NiHf₆Sb₂ (space group P6̄2m)
functional: r²SCAN
a-axis resistivity at 300 K: 200 micro-ohm cm
resistivity parallel to c at 300 K: 18 micro-ohm cm

Al₂YSi₂ (space group P3̄m1)
functional: r²SCAN
a-axis resistivity at 300 K: 10 micro-ohm cm
resistivity parallel to c at 300 K: 110 micro-ohm cm

ε-titanium monoxide
functional: r²SCAN
a-axis resistivity at 300 K: 24 micro-ohm cm
resistivity parallel to c at 300 K: 27 micro-ohm cm
lab value: TiO (B1, Fm-3m): resistivity 285 μΩ cm (298 K)

hexagonal InSc₃ (space group P6₃/mmc)
functional: GGA-PBEsol
a-axis resistivity at 300 K: 45 micro-ohm cm
resistivity parallel to c at 300 K: 56 micro-ohm cm

Mg2Ni3Al (space group R-3m)
functional: r²SCAN
a-axis resistivity at 300 K: 13 micro-ohm cm
resistivity parallel to c at 300 K: 5.6 micro-ohm cm

DyZn2 (space group Imma)
functional: r²SCAN
a-axis resistivity at 300 K: 26 micro-ohm cm
ρ_b(300 K): 39 micro-ohm cm
resistivity parallel to c at 300 K: 38 micro-ohm cm

Fe₁₇Y₂C₃ (space group R3̄m)
functional: GGA-PBEsol
a-axis resistivity at 300 K: 100 micro-ohm cm
resistivity parallel to c at 300 K: 84 micro-ohm cm

YNi6Ge4 (space group P-6m2)
functional: r²SCAN
a-axis resistivity at 300 K: 44 micro-ohm cm
resistivity parallel to c at 300 K: 28 micro-ohm cm